Calculated properties

According to HSE06 on r2SCAN geometries, a Zn atom (bonded to 4 O at 1.90 to 2.09 Å) in non-crystalline In–Ga–Zn oxide with [In]:[Ga]:[Zn] = 1:1:4 (quenched sample no. 6, free of defects) (remark: such values missed their lab check; a learned potential made the glass) has a ⁶⁷Zn quadrupole coupling C_Q (eQV_zz/h) of 41.0 MHz.
At the PBEsol ΔSCF on HSE06 geometries level, a Ga atom (bonded to 4 O at 1.84 to 1.87 Å; 2.4 Å from the defect's centre; 2.3 Å into the amorphous InGa3Zn2O8 from the interface) at an O vacancy with added H (charge +3; 4.2 Å into the amorphous InGa3Zn2O8 from the interface) in a stack of amorphous HfO2 on amorphous InGa3Zn2O8 (remark: atoms' shifts narrowly missed their lab check; one small model of the interface; includes a wider rearrangement of the stack; atoms move off their sites; the passivant doesn't stay bonded at the defect) shows a Ga 2p core-level shift with respect to the mean binding energy in the interior of a-InGa3Zn2O8 without the defect of 0.96 eV, an initial-state term of the Ga 2p XPS chemical shift, measured from the mean peak position within the amorphous InGa3Zn2O8 layer of the model without the defect of 0.98 eV and a screening contribution to the Ga 2p binding-energy shift with respect to the average inside the a-InGa3Zn2O8 without the defect of -0.02 eV.
At the DFT-r2SCAN level, the recoil ejection of H from the surface of Si(110) surface capped with one H per outermost atom and then modified by adding HF at an areal density of 1.6 nm⁻² (primary knock-on atom H, 0.71 Å deeper than the outermost atom, 1 H–Si bond to the slab, directed along the normal toward vacuum, 1.25 nm² cell, 0 K) shows a length of the H-Si bond anchoring it to the surface prior to recoil of 1.47 angstrom and a Bader charge on the kicked H atom before the kick of -0.63 e.
According to r2SCAN+rVV10, the reaction Si-N + HBr → Si-Br + H-N of one molecule with one Si-N bond in non-crystalline Hf2Si2O5N2 (at one 1.75 Å bond picked for a low transition state and as typical, with the attacked Si bonded to 2 O and 2 N, and the leaving N to 3 Si at angles of 110° and 120° to the bond, in the product) (remark: a learned potential made the glass; other bonds change too; the attacked bond doesn't fully break) has a Si–N distance (attacked atom to leaving atom) of 2.11 angstrom, a distance between the attacked Si and the Br of the molecule of 2.42 angstrom, a Br–H distance (Br from the molecule, H the transferred atom) of 2.37 angstrom and an interatomic distance between the departing N and the migrating H of 1.03 angstrom.
According to RPBE ΔSCF on r2SCAN+rVV10 geometries, an O atom (bonded to C and Al, and to Si of the surface) of intact adsorbed AlMe2(OiPr) on clean NiSi(010) (Pnma setting, b the shortest axis) (at a coverage of 0.44/nm²) (remark: not checked against measurements; the thin slab distorts; the surface is metastable, as it has a lower form; at best metastable, as a reacted form is lower) has a core-level O 1s binding-energy shift (relative to O bonded to C and Al in gaseous AlMe2(OiPr), after adding the adsorbate-free surface's work function) of 0.37 eV.
At the HSE06 ΔSCF on r2SCAN+rVV10 geometries level, a Mo atom (in F4Mo; bonded to 4 F, and to 2 O of the surface) of the adsorbed product of the step O-H* + O-MoF5* → (O)2MoF4* + HF (earlier: MoF6 binds at O-H and loses F as HF) on amorphous InGaZnO4 with 6.9 OH per nm² (coverage 0.86 per nm²) (remark: its lab check passed, but had no case like this; one small patch, and a learned potential made the glass; the surface is metastable, as it has a lower form; its calibration, in a metal, may not carry over; the product may have lower forms; less sure, as electrons probably drifted into a level that the hole pulls down; functionals disagree widely; less sure for a transition metal in a compound) shows a Mo 3d5/2 BE (vs. E_vac of the adsorbate-free surface, one-point calibration to experiment) of 239.62 eV.
At the DFT-r2SCAN level, an H on metal at an O vacancy holding one H (charge -1; with two electrons trapped on metals) in non-crystalline In–Ga–Zn oxide with [In]:[Ga]:[Zn] = 3:1:1 (remark: such values missed their lab check, which had only other elements; a learned potential made the glass; most sites may ionize in a larger cell; some sites aren't minima in HSE06; some sites include a lasting rearrangement of the glass; most sites are probably less stable than at charge +1) shows an average of abs(C_Q) for hydrogen-2 over the 12 sites where it is bound to 1 In and 1 Zn of 0.066 MHz.
At the transition-state theory on PBEsol with r2SCAN+rVV10's prefactor level, a single Al adatom on Al(111) with a 3:1 Al:Pd mixed surface layer (remark: not checked against measurements; the added element's arrangement is assumed) shows a single-path hopping rate in the most favourable direction at 25 °C of 0.56 s⁻¹, a single-path hopping rate in the most favourable direction at 100 °C of 240 s⁻¹, a single-path hopping rate in the most favourable direction at 250 °C of 250000 s⁻¹ and a single-path hopping rate in the most favourable direction at 400 °C of 1.2e+07 s⁻¹.